Computed values

According to r²SCAN+rVV10 shifted to the HSE06 gap, RbPb2BiCl8 (space group P2/m) has a threshold energy for direct absorption of 1 per micrometer of 4.03 eV, a calculated optical absorption onset relative to Eg of 0.40 eV, a threshold energy for direct absorption of 10 per micrometer of 4.20 eV, a direct contribution to the absorption coefficient at 589 nm of 0.00 per μm and an ideal solar cell efficiency η (thickness L = 0.5 μm, direct absorption) of 0.0 %.

At the r²SCAN+rVV10 shifted to the HSE06 gap level, RbKNp2Cl8 (space group P-1) shows a threshold energy for direct absorption of 1 per micrometer of 3.95 eV, a calculated optical absorption onset relative to Eg of 0.19 eV, a threshold energy for direct absorption of 10 per micrometer of 5.11 eV, a direct contribution to the absorption coefficient at 589 nm of 0.00 per μm and an ideal solar cell efficiency η (thickness L = 0.5 μm, direct absorption) of 0.2 %.